Computed values

* orthorhombic Ag2 Ge1 S1 Se2 (space group Cmc2₁, orthorhombic): r2SCAN+rVV10 equilibrium morphology flatness 1.42, percentage of total facet area from the dominant form in the equilibrium morphology 38 %, area-weighted mean surface energy from the Wulff construction 0.345 J/m², formation energy E_f of 5 nm NPs -0.154 eV per atom
* Sr2GeS4 (space group Ama2): r²SCAN DOS effective mass of electrons mde 0.61 m₀, density of states effective mass of holes mdh 2.17 m₀, smallest vertical gap to the next band up among states near the conduction band edge 0.52 eV, effective electron mass mn* in the direction of lowest mass 0.51 m₀, heaviest principal electron mass 0.82 m₀, energy separation between the CBM and the opposite-spin conduction band edge 0.00 eV